{"compound": "AgAsCu2Te4", "space_group": "I-42m", "method": "PBEsol", "C33 [GPa]": 68.66, "C44 [GPa]": 23.51, "polycrystalline Poisson's ratio ν (Hill average)": 0.359, "isotropic aggregate VP [km s⁻¹]": 3.581, "shear sound speed (polycrystalline) [km s⁻¹]": 1.681, "ΘD (elastic) [K]": 187.3}
{"compound": "LiNiSi2Y", "space_group": "I-4m2", "method": "HSE06", "C33 [GPa]": 160.3, "C44 [GPa]": 82.84, "polycrystalline Poisson's ratio ν (Hill average)": 0.222, "isotropic aggregate VP [km s⁻¹]": 6.604, "shear sound speed (polycrystalline) [km s⁻¹]": 3.948, "ΘD (elastic) [K]": 522.3}
{"compound": "Cl6SnZr", "space_group": "R-3", "method": "SOGGA", "C33 [GPa]": 30.21, "C44 [GPa]": 15.92, "polycrystalline Poisson's ratio ν (Hill average)": 0.233, "isotropic aggregate VP [km s⁻¹]": 2.974, "shear sound speed (polycrystalline) [km s⁻¹]": 1.755, "ΘD (elastic) [K]": 192.9}
{"compound": "Mg4NiGa", "space_group": "I422", "method": "HSE06", "C33 [GPa]": 116.8, "C44 [GPa]": 35.45, "polycrystalline Poisson's ratio ν (Hill average)": 0.353}
{"compound": "BaS2", "space_group": "I4/mcm", "method": "PBEsol", "C33 [GPa]": 82.66, "C44 [GPa]": 20.74, "polycrystalline Poisson's ratio ν (Hill average)": 0.317, "isotropic aggregate VP [km s⁻¹]": 4.220, "shear sound speed (polycrystalline) [km s⁻¹]": 2.185, "ΘD (elastic) [K]": 244.4}
{"compound": "CuNiTi4", "space_group": "P4/mmm", "method": "PBEsol", "C33 [GPa]": 172.9, "C44 [GPa]": 88.96, "polycrystalline Poisson's ratio ν (Hill average)": 0.315, "isotropic aggregate VP [km s⁻¹]": 6.142, "shear sound speed (polycrystalline) [km s⁻¹]": 3.192, "ΘD (elastic) [K]": 436.3}
{"compound": "Cl6KV", "space_group": "R-3", "method": "PBEsol", "C33 [GPa]": 28.36, "C44 [GPa]": 7.72, "polycrystalline Poisson's ratio ν (Hill average)": 0.320, "isotropic aggregate VP [km s⁻¹]": 2.674, "shear sound speed (polycrystalline) [km s⁻¹]": 1.375, "ΘD (elastic) [K]": 157.8}
{"compound": "Pd2AuAgSn", "space_group": "P3m1", "method": "PBEsol", "C33 [GPa]": 214.8, "C44 [GPa]": 19.49, "orientationally averaged unscreened plasma frequency [eV]": 6.259, "Drude plasma frequency for light polarized in the basal plane [eV]": 6.613, "Drude plasma energy ħω_p along the c axis [eV]": 5.483, "mean ρ0 × λ over crystal directions [10⁻¹⁶ Ω m²]": 10.53}